DFT results

According to HSE06 + SOC, holes in ordered Sr0.75Ca0.25Te (space group Cmmm) has a maximum power factor divided by relaxation time at room temperature of 5.2 ×10¹⁰ W/(m K² s), a maximum power factor divided by relaxation time at 600 K of 14 ×10¹⁰ W/(m K² s) and a maximum power factor divided by relaxation time at 900 K of 25 ×10¹⁰ W/(m K² s).
At the HSE06 + SOC level, electrons in Ag2 S2 Sn1 Te2 Zn1 (space group Fmm2) shows a peak thermoelectric power factor per relaxation time at room temperature for a thermopower magnitude of 100 μV/K or more of 1.3 ×10¹⁰ W/(m K² s), a peak thermoelectric power factor per relaxation time at 600 K for a thermopower magnitude of 100 μV/K or more of 7.2 ×10¹⁰ W/(m K² s) and a peak thermoelectric power factor per relaxation time at 900 K for a thermopower magnitude of 100 μV/K or more of 21 ×10¹⁰ W/(m K² s).
According to HSE06 + SOC, holes in Al2 As3 Ga1 (space group Cc) has a maximum power factor divided by relaxation time at room temperature of 8.8 ×10¹⁰ W/(m K² s), a maximum power factor divided by relaxation time at 600 K of 33 ×10¹⁰ W/(m K² s) and a maximum power factor divided by relaxation time at 900 K of 63 ×10¹⁰ W/(m K² s).
According to HSE06 + SOC, holes in Mg3TeO6 (space group R-3) (remark: The holes are so heavy that they may hop rather than move in bands, which the calculation assumes) has a maximum power factor divided by relaxation time at room temperature of 15 ×10¹⁰ W/(m K² s), a maximum power factor divided by relaxation time at 600 K of 19 ×10¹⁰ W/(m K² s) and a maximum power factor divided by relaxation time at 900 K of 19 ×10¹⁰ W/(m K² s).
According to r²SCAN + SOC, electrons in strontium thioaluminate (SrAl2S4) (space group Cccm) has a maximum power factor divided by relaxation time at room temperature of 7.3 ×10¹⁰ W/(m K² s), a maximum power factor divided by relaxation time at 600 K of 20 ×10¹⁰ W/(m K² s) and a maximum power factor divided by relaxation time at 900 K of 31 ×10¹⁰ W/(m K² s).
At the HSE06 + SOC level, holes in As1 Ir1 S1 (space group Pca2_1) shows a maximum power factor divided by relaxation time at room temperature of 26 ×10¹⁰ W/(m K² s), a maximum power factor divided by relaxation time at 600 K of 58 ×10¹⁰ W/(m K² s) and a maximum power factor divided by relaxation time at 900 K of 78 ×10¹⁰ W/(m K² s).
According to HSE06 + SOC, holes in LiSrBS3 (space group Pnma) has a maximum power factor divided by relaxation time at room temperature of 21 ×10¹⁰ W/(m K² s), a maximum power factor divided by relaxation time at 600 K of 36 ×10¹⁰ W/(m K² s) and a maximum power factor divided by relaxation time at 900 K of 43 ×10¹⁰ W/(m K² s).
According to HSE06 + SOC, electrons in ordered Mg0.25Hg0.75Te (space group P-43m) has a maximum power factor divided by relaxation time at room temperature of 0.82 ×10¹⁰ W/(m K² s), a maximum power factor divided by relaxation time at 600 K of 2.3 ×10¹⁰ W/(m K² s) and a maximum power factor divided by relaxation time at 900 K of 4.3 ×10¹⁰ W/(m K² s).